DFT results

orthorhombic Co4Rh3Pt [Fmm2, no. 42] was studied in DFT (r2SCAN), where its elastic shear modulus equals 112 GPa and its modulus of elasticity equals 290 GPa.